r2SCAN+rVV10 predicts that a bilayer of SnSSe (Se-Sn-S from the bottom) on ZrS2 with its upper layer shifted 7/12 of the cell's long diagonal from AbC CbA stacking (sites lettered from the bottom, anions in capitals, strained to a common lattice, AbC AcB is at 1/3) (remark: not checked against measurements) has an energy relative to AbC AcB stacking of 17.89 meV per unit cell, an interlayer spacing between the facing atomic planes of 3.214 Å and an electrostatic potential step (vacuum above minus below) of -271.6 mV.